Calculated properties

formula	case	functional	remark	mixing enthalpy ΔH$_{mix}$ with respect to MoTe$_2$ and MoSe$_2$ in the same 2D structure [meV atom⁻¹]
Mo$_3$Se$_4$Te$_2$	isolated sheet	DFT-PBEsol	doubtful: the cell and its end members may not have kept one structure	7.003
Mo$_2$Se$_3$Te	isolated sheet	SevenNet-0 (machine-learned potential)	doubtful	-4.260